Calculated properties

GW (G0W0 from LDA) run on red copper oxide (space group Pn-3m), +1.5% biaxial strain parallel to (001) finished: calculated bandgap = 1.24 eV [lab value: unstrained Cu2O (Pn-3m): band gap = 2.1 eV (298 K)]
PBE run on ScPb2TaO6 (space group Pmm2) finished: conduction-band effective mass = 0.35 m_e
PBE run on rock-salt HfN (space group Fm-3m), -3% uniaxial strain along [001] finished: mean density of states in a window of roughly ±0.2 eV centred on EF = 0.295 states/eV per atom, average Fermi velocity = 10.91 10⁵ m/s, uniaxial stress (tension positive) = -18.77 GPa
MACE-MPA-0 (machine-learned potential) run on CoPt3Ni2Si3 (space group P3m1) (remark: without LO-TO splitting) finished: top zone-centre optical mode = 390 cm⁻¹